Calculated properties

Calculations on TiTaMoIr [F-43m] with r2SCAN+SOC yield a density of electronic states g(E) within roughly 0.2 eV on either side of the Fermi level of 0.246 states/eV per atom. Calculations on hexagonal Al<sub>2</sub>Lu [P6/mmm] with DFT-LDA yield a density of electronic states g(E) within roughly 0.2 eV on either side of the Fermi level of 0.375 states/eV per atom and a ⟨v<sub>F</sub>⟩ of 6.196 10⁵ m/s. Calculations on trigonal SnGa<sub>2</sub>Rh<sub>2</sub> [P-3m1] with HSE12 yield a density of electronic states g(E) within roughly 0.2 eV on either side of the Fermi level of 0.308 states/eV per atom. Calculations on rhombohedral NiCoTi<sub>2</sub>Si<sub>2</sub> [R3m] (ε<sub>biax</sub> = +3% in the (0001) plane, all other strains zero) with GGA-PBEsol (remark: doubtful: the average over energy may be far from the value at the Fermi level itself, and can even change the other way) yield a density of electronic states g(E) within roughly 0.2 eV on either side of the Fermi level of 0.746 states/eV per atom. Calculations on MnFeS2 [P-4m2] with DFT-LDA yield a density of electronic states g(E) within roughly 0.2 eV on either side of the Fermi level of 1.100 states/eV per atom, a ⟨v<sub>F</sub>⟩ of 2.166 10⁵ m/s, a spin polarisation of the electronic states near the Fermi level of -26.36 % and a largest on-site spin moment of 0.355 μ_B. With TASK, we obtain for tetragonal CrTi<sub>2</sub> [I4/mmm] (+1.5% (001) biaxial strain) a density of electronic states g(E) within roughly 0.2 eV on either side of the Fermi level of 1.462 states/eV per atom and a ⟨v<sub>F</sub>⟩ of 2.712 10⁵ m/s. With HSE, we obtain for cubic Pd<sub>5</sub>Eu [F-43m] a density of electronic states g(E) within roughly 0.2 eV on either side of the Fermi level of 0.728 states/eV per atom, a spin polarisation of the electronic states near the Fermi level of 30.43 % and a largest on-site spin moment of 6.501 μ_B. Calculations on orthorhombic NiMn<sub>5</sub> [Amm2] with GGA-PBEsol yield a density of electronic states g(E) within roughly 0.2 eV on either side of the Fermi level of 1.292 states/eV per atom. With N12, we obtain for tetragonal RhIrFe<sub>2</sub>Al<sub>4</sub> [P4/mmm] a density of electronic states g(E) within roughly 0.2 eV on either side of the Fermi level of 0.657 states/eV per atom. With MVS, we obtain for orthorhombic Sn<sub>3</sub>Ag<sub>2</sub>Au<sub>2</sub> [Amm2] a density of electronic states g(E) within roughly 0.2 eV on either side of the Fermi level of 0.333 states/eV per atom. Calculations on hexagonal SnAlRu<sub>3</sub>Y [P-6m2] with HSE (remark: doubtful) yield a density of electronic states g(E) within roughly 0.2 eV on either side of the Fermi level of 0.581 states/eV per atom. Calculations on SrVFeP2 [I-4m2] with GGA-PBEsol yield a density of electronic states g(E) within roughly 0.2 eV on either side of the Fermi level of 0.866 states/eV per atom, a spin polarisation of the electronic states near the Fermi level of -2.50 %, a polycrystalline shear modulus in the Voigt-Reuss-Hill approximation of 32.14 GPa, a Young's modulus E in the Hill approximation of 84.72 GPa, a second-order elastic constant C<sub>11</sub> of 108.5 GPa and a second-order elastic constant C<sub>12</sub> of 76.02 GPa. Calculations on W2Co3PtNi2 [Pmm2] (+0.75% uniaxial strain along [001]) with r²SCAN yield a density of electronic states g(E) within roughly 0.2 eV on either side of the Fermi level of 0.727 states/eV per atom, a strain energy per atom of 0.517 meV/atom and a uniaxial stress σ (positive in tension) of 1.750 GPa. With GGA-PBEsol, we obtain for cubic Al<sub>2</sub>La<sub>6</sub>O [Fm-3m] a density of electronic states g(E) within roughly 0.2 eV on either side of the Fermi level of 1.014 states/eV per atom. With r²SCAN, we obtain for trigonal Zr<sub>2</sub>HfSe<sub>6</sub> [P-3m1] a density of electronic states g(E) within roughly 0.2 eV on either side of the Fermi level of 0.269 states/eV per atom. With optB86b-vdW, we obtain for cubic Cu<sub>4</sub>AgTa [F-43m] (keeping the TaRhCu<sub>4</sub> lattice) a density of electronic states g(E) within roughly 0.2 eV on either side of the Fermi level of 0.265 states/eV per atom. Calculations on Ti3CrSi4 [R-3m] with r²SCAN yield a density of electronic states g(E) within roughly 0.2 eV on either side of the Fermi level of 0.511 states/eV per atom. Calculations on tetragonal PdNi<sub>2</sub>Co [P4/mmm] (+2% (001) biaxial strain) with DFT-LDA yield a density of electronic states g(E) within roughly 0.2 eV on either side of the Fermi level of 1.210 states/eV per atom, a ⟨v<sub>F</sub>⟩ of 2.839 10⁵ m/s, a spin polarisation of the electronic states near the Fermi level of -64.28 % and a largest on-site spin moment of 1.760 μ_B. With WC, we obtain for BaLaS2Br [P4/nmm] a density of electronic states g(E) within roughly 0.2 eV on either side of the Fermi level of 0.199 states/eV per atom. With MS2, we obtain for tetragonal Sn<sub>3</sub>PbMg<sub>4</sub>Ba<sub>2</sub> [P-4m2] a density of electronic states g(E) within roughly 0.2 eV on either side of the Fermi level of 0.198 states/eV per atom. With r2SCAN+SOC, we obtain for cubic RuBiK<sub>2</sub>O<sub>6</sub> [Fm-3m] a density of electronic states g(E) within roughly 0.2 eV on either side of the Fermi level of 0.509 states/eV per atom, a largest on-site spin moment of 0.794 μ_B and a largest absolute orbital contribution to an atom's magnetic moment of 0.103 μ_B. With r2SCAN+D3(BJ), we obtain for Cl2 F6 Ru1 [R-3, No. 148] (remark: doubtful: the average over energy may be far from the value at the Fermi level itself, and can even change the other way) a density of electronic states g(E) within roughly 0.2 eV on either side of the Fermi level of 0.633 states/eV per atom. With HSE, we obtain for tetragonal Cu<sub>6</sub>IrNi [P4/mmm] a density of electronic states g(E) within roughly 0.2 eV on either side of the Fermi level of 0.396 states/eV per atom. With r2SCAN+SOC, we obtain for rhombohedral Ga<sub>2</sub>Ru<sub>3</sub>Ta<sub>3</sub> [R3m] a density of electronic states g(E) within roughly 0.2 eV on either side of the Fermi level of 0.581 states/eV per atom.